Crystal, Space group, System, Functional, Remark, Result
BAlSb2, No. 160, -, vdW-DF-C09, -, average volume per atom 24.0 Å3/atom
barium lead tin oxide (BaPbSn2O6), No. 107, -, LDA+U, doubtful, m_h* (harmonic average over directions) 1.198 m0
GaCu intermetallic, No. 156, -, MACE-MPA-0 (machine-learned potential), -, average volume per atom 14.5 Å3/atom
Cd2BiAsS6, No. 162, -, PET-OMat-S (machine-learned potential), without LO-TO splitting, highest optical phonon frequency at Γ 310 cm⁻¹
vanadium tantalum selenide (VTaSe4), No. 187, +0.8% biaxial strain in the (0001) plane, PBEsol, -, DOS near E_F (about ±0.2 eV) 0.629 states/eV per atom; spin polarisation in the vicinity of the Fermi level -23.06 %; largest on-site spin moment 1.109 Bohr magnetons
lanthanum yttrium oxide (LaYO3), No. 156, "+2% uniaxial strain along [0001], other dimensions held", PBEsol, -, average nearest-neighbor distance 2.340 Å; shortest Y–neighbor distance in the first coordination shell 2.232 Å; distance from Y to its farthest first-shell neighbor 2.572 Å
δ1-MoN, -, -, WC, -, DOS near E_F (about ±0.2 eV) 0.529 states/eV per atom; Fermi-surface average of v_F 6.441 10⁵ m/s
tantalum niobium oxide (TaNbO5), No. 11, +3% biaxial strain in the (001) plane, HSE06@PBE, -, calculated E_g 3.41 eV
GeSn2N4, P21/m, +1.8% shear strain between [100] and [010], r2SCAN+D3(BJ), doubtful, m_h* (harmonic average over directions) 5.181 m0
Rb2Sn2O3, R-3m, +0.5% biaxial strain in the (0001) plane, PBE, -, calculated smallest valence-to-conduction band gap at the same k-point 1.244 eV
BaSiN2, No. 160, on the lattice of PbSiN2, PET-MAD-S 1.6+D3(BJ) (machine-learned potential), without LO-TO splitting, highest optical phonon frequency at Γ 1040 cm⁻¹
strontium nickel aluminum oxide (Sr2NiAl3O8), No. 4, -, PBE+U, -, "calculated k-mesh bandgap (can be wider than the actual bandgap, values under 0.1 eV given as 0) 2.14 eV"